Calculated properties

Compound & Symmetry & Case & Theory & Result \\
\hline
calcium rhodium antimonide Ca$_{2}$Rh$_{2}$Sb & C2/c & (100)-oriented surface, slab thickness = 19.2 Å & HSE06 hybrid DFT & E$_{vac}$ − E$_{F}$ 3.28 eV \\
Sc-Co-Pd compound Sc$_{3}$Co$_{2}$Pd & P4/mmm & (110)-oriented surface, slab thickness = 4.4 Å & r2SCAN meta-GGA & mean nearest-neighbour distance 2.522 Å; z$_{max}$ − z$_{min}$ of the slab's atomic positions 2.391 Å; shortest interatomic distance d$_{min}$ 2.476 Å \\